Computed values

At the LAK on r²SCAN geometries level, a Ga atom (bonded to 6 O; to 5 O without the defect; 3.98 Å from the defect) at an O vacancy with one H 2.3 Å away (charge -1; as H on metal; the missing O was bonded to 3 Ga; the metals nearest to the vacant site are Ga at 1.0 Å, Ga at 1.7 Å, Ga at 3.0 Å, Ga at 3.5 Å and Ga at 3.6 Å) in amorphous Ga2O3 (remark: such values missed their lab check; a learned potential made the glass; metals trap two of the electrons; includes a lasting rearrangement of the glass) shows a C_Q(⁷¹Ga) of 16.1 MHz.
According to harmonic transition-state theory on rev-vdW-DF2, the dissociation of adsorbed SiHCl3 into adsorbed SiCl3 and H on F-covered, Si-terminated tetragonal MoSi2(112) (16.9 F nm⁻²) (periodic surface cell of 1.24 square nanometres) (remark: this method missed its lab check on clean surfaces' barriers; the surface itself rearranges; the layer has a lower arrangement that the search missed; the layer rearranges into a higher form than its reference, and a lower one may exist; may include a further rebuilding of the surface; further bonds break past the saddle) has a log₁₀ of the forward rate constant k_f (s⁻¹) at 200 °C of -23.9, a log₁₀ of the forward rate constant k_f (s⁻¹) at 300 °C of -17.6 and a log₁₀ of the forward rate constant k_f (s⁻¹) at 400 °C of -13.2.
According to r²SCAN on r²SCAN+rVV10 geometries, a Cl atom (bonded to 3 Cu of the surface) of the adsorbed product of the step AlCl3 → AlCl2* + Cl* on clean (111) surface of copper (adsorbed at a surface density of 1.14 × 10¹⁴ per cm²) (remark: the product may have lower forms) has a Q_Bader of Cl (ground state) of -0.53 e, a Bader atomic charge q(Cl) in the core-hole final state, hole charge counted of -0.02 e and a gain in QTAIM electron population of the adsorbate due to the core hole (exaggerates the charge transfer) of 0.54.
At the rev-vdW-DF2 level, the reaction CHCHNH* → CHCHN* + H* on Co/Si-terminated CoSi2(110) shows a N–H distance in the transition state, breaking bond of 1.50 Å, an absolute value of the transition-state imaginary frequency, frozen slab of 1129 cm-1, a Bader charge on the adsorbate in the transition state (net) of -1.77 e and a zero-point energy contribution to the forward activation barrier of -0.21 eV.
At the r2SCAN meta-GGA level, a Zn atom (bonded to 4 O; 3.92 Å from the defect) (the lower in coupling of 2 such) at an O vacancy holding one H (charge +1; as H on metal; the missing O was bonded to 1 Ga and 3 Zn; nearest metals Zn at 1.9 Å, Zn at 1.9 Å, Ga at 2.4 Å, Zn at 3.0 Å and Ga at 3.4 Å) in amorphous In-Ga-Zn oxide (In:Ga:Zn = 1:3:2) (remark: such values missed their lab check; a learned potential made the glass; the sign means little, as η is near 1) shows a ⁶⁷Zn quadrupolar coupling constant C_Q of -19.7 MHz and a quadrupole asymmetry parameter η of 0.99.
At the r²SCAN+rVV10//rev-vdW-DF2 level, the elementary step Mo((CH3)3CN)2Cl2* → Mo((CH3)3CN)Cl2* + (CH3)3CN* on an O-precovered (11.4 nm⁻²) Mo(110) slab (periodic surface cell of 1.75 square nanometres) (remark: the same calculation in rev-vdW-DF2 missed its lab check on clean surfaces' barriers; the layer has a lower arrangement that the search missed; the layer rearranges into a higher form than its reference, and a lower one may exist) shows a transition-state energy relative to the gas-phase reactant of -1.59 eV.
According to r²SCAN on HSE06 geometries, the Y_Hf–Nb_Hf complex in m-hafnium oxide (charge +1, spin 1/2, about C1 symmetry, nucleus: O with 2 Hf at 2.14 to 2.16 Å and 1 Y at 2.37 Å, with the most spin) (remark: in a test radical the isotropic part was over 25% off the all-electron value) has an isotropic hyperfine interaction with the oxygen-17 nucleus of -76.8 MHz and an anisotropic ¹⁷O hyperfine coupling constant b (A∥ = a + 2b) of -97.9 MHz.
According to LAK on r²SCAN geometries, a Zn atom (bonded to 4 O; 2.61 Å from the defect) at an O vacancy (charge +2; the missing O was bonded to 1 Ga and 2 Zn; nearest metals Ga at 1.9 Å, Zn at 2.6 Å, Zn at 3.0 Å, Ga at 3.0 Å and Zn at 3.6 Å) in Ga-Zn-O in the amorphous phase (Ga:Zn at. ratio 1:2) (remark: such values missed their lab check; a learned potential made the glass) has a ⁶⁷Zn quadrupolar coupling constant C_Q of -35.1 MHz.
At the r2SCAN meta-GGA level, the point defect F_i in niobium carbide (Fm-3m) (alternative low-energy site, F kicks out a host C atom and occupies its site, coordinated by 6 Nb and 4 C, 0.42 Å from the nearest ideal C position, with host C displaced off-lattice) shows a d_min(F-Nb) of 2.27 Å and a d_min(F-C) of 2.46 Å.
At the r²SCAN with HSE06 band edges level, the point defect K_i in cubic scandium oxide (remark: the carriers may be the host's own; a lower state may be missing; a further charge may be stable) shows a highest stable defect charge state of 1 e and a minimum stable charge state of 0.00 e.
According to PBEsol on r²SCAN+rVV10 geometries, a free-standing (-111) film of 6 cation layers cut from monoclinic (P21/c) HfO2 (with 2 H2O taken up on each face, doped with 1 Ti for Hf per 44 Å² cell, dopants in the middle layers) (remark: not checked against measurements; sensitive to the arrangement of H) has a vacuum-level step change abs(ΔE_vac(doped) − ΔE_vac(undoped)) of 0.10 eV.
According to r²SCAN on HSE06 geometries, La on Hf's site next to interstitial H in HfSiO4 (I41/amd) (charge +1, spin 1/2, about C1 symmetry) (remark: the defect's images may have set the spin's place) has a total hydrogen spin population of 0.00 electrons, a total hafnium spin population of -0.02 electrons, a total lanthanum spin population of 0.01 electrons, a total oxygen spin population of 1.03 electrons and a total silicon spin population of -0.01 electrons.
According to r²SCAN ΔSCF on r²SCAN+rVV10 geometries, an N atom (in C4H12NSi; bonded to 2 C and Si, and to Ta of the surface) of reacted SiMe3(NMe2) (split into C4H12NSi (on Ta), CH2 (on Ta) and H (on Ta)) on bare θ-TaN(0001), ending in Ta (adsorbed at a surface density of 1.12 × 10¹⁴ per cm²) (remark: not checked against measurements; the surface is metastable, as it has a lower form; other products may be lower) has a core-level N 1s binding-energy shift (relative to N bonded to 2 C and Si in gaseous SiMe3(NMe2), after adding the adsorbate-free surface's work function) of 0.44 eV, an initial-state N 1s CLS (ref.: N bonded to 2 C and Si in gas-phase DMATMS, work function Φ of the adsorbate-free surface added) of 2.99 eV and a N 1s final-state shift relative to N bonded to 2 C and Si in gas-phase DMATMS (vacuum-referenced by adding the adsorbate-free surface's work function) of -2.55 eV.
According to rev-vdW-DF2, BH3(ads) → BH2(ads) + H(ads) on Ru(0001) with 1.3 nm⁻² of preadsorbed hexafluoroacetylacetonate (1.59 nm² cell, hfac: hexafluoroacetylacetonate) has a B–H distance in the transition state, breaking bond of 2.18 Å, an absolute value of the transition-state imaginary frequency, frozen slab of 297 cm-1, a Bader charge on the adsorbate in the transition state (net) of -0.22 e and a zero-point energy contribution to the forward activation barrier of -0.10 eV.
According to rev-vdW-DF2//r²SCAN+rVV10, EtSH adsorbed on zinc-blende ZnS(110), with one H2S for each top Zn, a third of them split into SH and H (coverage 0.82 per nm², reacted: its S on 1 Zn, H2S came loose from the slab, and in the surface 1 S-Zn bond opened) (remark: not checked against measurements; other products may be lower) has an adsorption energy of the reacted state relative to the gas-phase molecule (negative if exothermic) of -0.48 eV.
According to DD-PBE0, H interstitial in amorphous In-Ge-O (In:Ge = 5:1) (simulation cell of 155 atoms, sample ID 6) (remark: a learned potential made the glass; the activation energy is too high, to judge by measurements on In-Ga-Zn oxides) has an effective long-range hopping barrier with the deepest site as energy zero, charge +1 of 1.23 eV.
According to RPBE//r²SCAN+rVV10, Cl-adsorbed Rh(111) (θ = 5.4 Cl/nm², initially adsorbate-free surface) (in-plane supercell area: 0.75 nm2) (remark: r2SCAN+rVV10 missed its lab check on level shifts; r2SCAN+rVV10's magnetism here may be an artefact) has an electronic work function of 4.92 eV and a ΔΦ relative to the unmodified surface of -0.06 eV.
According to r²SCAN molecular dynamics, one impact of a neutral 25 eV Ar atom on α-quartz SiO2(0001) with 9.7 geminal silanols per nm², after 6.3 exchanges per nm² of OH for Cl (incident along the normal, on a line that passes 1.52 Å from Cl 0.7 Å above the top and 1.33 Å from O 2.2 Å below the top, slab at 0 K, depths below the host's highest atom, negative above it) (remark: one trajectory, not a mean) has a slab kinetic energy at 39.4 fs of 5.20 eV, a slab kinetic energy at 46.9 fs of 6.24 eV, a slab kinetic energy at 57.4 fs of 8.63 eV, a slab kinetic energy at 99.4 fs of 7.54 eV, a slab kinetic energy at 259.9 fs of 7.40 eV and a slab kinetic energy at 393.4 fs of 4.94 eV.
At the transition-state theory on HSE06-D3(BJ)//r²SCAN+rVV10 level, the ligand transfer F* + SiHCl(CH3)2 → H* + SiFCl(CH3)2, which hands H to a top Al atom (originally bonded to 5 F) on (01-12) surface of α-AlF3 at its pentacoordinate site (in-plane supercell area: 1.92 nm2) (remark: r2SCAN+rVV10 missed its lab check on barriers; a lower path may exist) shows a log10 of the reaction rate per free site (s⁻¹) from the gas at 1 Torr and 150 °C of -14.6, a log10 of the reaction rate per free site (s⁻¹) from the gas at 1 Torr and 250 °C of -11.9, a log10 of the reaction rate per free site (s⁻¹) from the gas at 1 Torr and 350 °C of -10.0, a base-10 logarithm of the forward rate constant in s⁻¹ at 150 °C, with the adsorbed state as the initial state of -13.6, a base-10 logarithm of the forward rate constant in s⁻¹ at 250 °C, with the adsorbed state as the initial state of -8.7 and a base-10 logarithm of the forward rate constant in s⁻¹ at 350 °C, with the adsorbed state as the initial state of -5.3.
According to optB88-vdW//rev-vdW-DF2, the reaction CO* → C* + O* on Si-terminated NbSi2(10-12) precovered with 11.7 O per nm² (periodic surface cell of 1.53 square nanometres) (remark: the same calculation in rev-vdW-DF2 missed its lab check on clean surfaces' barriers; the surface itself rearranges; the layer has a lower arrangement that the search missed; may include a further rebuilding of the surface) has a transition-state energy relative to the separately adsorbed products of 1.31 eV.
According to r²SCAN on HSE06 geometries, Ag on Si's site in beta-Si3N4 (P63/m) (charge +1, spin 2, about Cs symmetry, nucleus: N with 2 Si at 1.76 Å and 1 Ag at 2.03 Å, with the most spin) (remark: the ground state is unsure) has a ¹⁴N nuclear quadrupole coupling constant of 1.92 MHz and a ∫(ρ↑ − ρ↓) dV over the atom's Voronoi cell of 0.860 electrons.
At the transition-state theory on r²SCAN+rVV10 level, one HF molecule in a-GeS2 (at one cell's bottleneck, in a ring of 8 Ge and 8 S atoms, centred 2.41 Å from the nearest atom of the undisturbed glass, closest contact H to S 1.97 Å) (remark: not checked against measurements; a learned potential made the glass; uncertain by an order of magnitude or more; a real film may be far more permeable) shows a log₁₀[P/(mol m⁻¹ s⁻¹ Pa⁻¹)] (that cell, dilute gas, 200 °C) of -14.9 and a log₁₀[P/(mol m⁻¹ s⁻¹ Pa⁻¹)] (that cell, dilute gas, 400 °C) of -14.9.
At the optB88-vdW//rev-vdW-DF2 level, dissociation of adsorbed AlClI into AlCl* and I* on Al-terminated Ni2Al3(10-11) (remark: the same calculation in rev-vdW-DF2 missed its lab check) shows a reaction barrier measured from the adsorbed reactant of 0.17 eV.
At the r2SCAN meta-GGA level, an O atom (bonded to 1 In and 2 Ga; 2.92 Å from the defect) at an O vacancy (charge 0; the missing O was bonded to 1 In and 2 Ga; nearest metals Ga at 1.5 Å, Ga at 1.7 Å, In at 2.3 Å, In at 3.5 Å and In at 3.6 Å) in In-Ga-O in the amorphous phase (In:Ga at. ratio 1:1) (remark: not checked against measurements; a learned potential made the glass; with the core hole its sign may differ) shows a ΔE_B(O 1s, initial state) with respect to the pristine-film O average of -0.64 eV and an initial-state ΔBE(O 1s) vs. the same atom without the defect of -0.16 eV.